First-principles data

When TiNb3CN3 (space group P3m1) (+1.6% biaxial strain in the (0001) plane) is calculated with OFR2, the density of states N(E) averaged over approximately EF ± 0.2 eV is 0.429 states/eV per atom, the strain energy is 4.179 meV atom⁻¹ and the half-trace of the in-plane stress tensor (compression negative) is 4.011 GPa. When Pb3Ge7 (space group I-4m2) (on the lattice of Sn3Ge7) is calculated with DFT-LDA, the density of states N(E) averaged over approximately EF ± 0.2 eV is 0.190 states/eV per atom. We ran BEEF-vdW on tetragonal BiGd4SbS4 (space group No. 123) and found that its density of states N(E) averaged over approximately EF ± 0.2 eV is 0.615 states/eV per atom, its near-EF spin polarization is 1.94 % and its maximum local spin moment is 6.737 μB. We ran SG4 on rhombohedral CoSr2Ge (space group No. 160) and found that its density of states N(E) averaged over approximately EF ± 0.2 eV is 1.035 states/eV per atom. We ran HSE06 hybrid DFT on tetragonal PuNTe (space group No. 129) (biaxially strained by +2% in the (001) plane) and found that its density of states N(E) averaged over approximately EF ± 0.2 eV is 0.369 states/eV per atom, its near-EF spin polarization is 6.84 % and its maximum local spin moment is 3.655 μB. We ran OFR2 on TaV5 (space group P-3m1) and found that its density of states N(E) averaged over approximately EF ± 0.2 eV is 1.619 states/eV per atom. When Pt3Al5 (space group C2/m) is calculated with DFT (PBEsol), the density of states N(E) averaged over approximately EF ± 0.2 eV is 0.288 states/eV per atom. When hexagonal CuPtSr2 (space group No. 194) ((0001) biaxial strain, ε∥ = +3%, ε⊥ = 0) is calculated with r2SCAN meta-GGA, the density of states N(E) averaged over approximately EF ± 0.2 eV is 0.662 states/eV per atom, the strain energy is 18.15 meV atom⁻¹ and the half-trace of the in-plane stress tensor (compression negative) is 2.823 GPa. When tetragonal InCu2Y2 (space group No. 127) (uniaxial strain ∥ [110]: +2.4%) is calculated with DFT (PBEsol), the density of states N(E) averaged over approximately EF ± 0.2 eV is 0.757 states/eV per atom and the tension-positive uniaxial stress is 1.901 GPa. We ran mBEEF on tetragonal PtPd2V3 (space group No. 123) (uniaxial strain ∥ [110]: +1.6%) and found that its density of states N(E) averaged over approximately EF ± 0.2 eV is 0.743 states/eV per atom. We ran DFT-LDA on Pd2Ge (space group P63/mmc) (on the lattice of Pd2Sn) and found that its density of states N(E) averaged over approximately EF ± 0.2 eV is 0.692 states/eV per atom. When orthorhombic Ru2YGeC (space group No. 63) is calculated with DFT (PBEsol), the density of states N(E) averaged over approximately EF ± 0.2 eV is 0.533 states/eV per atom.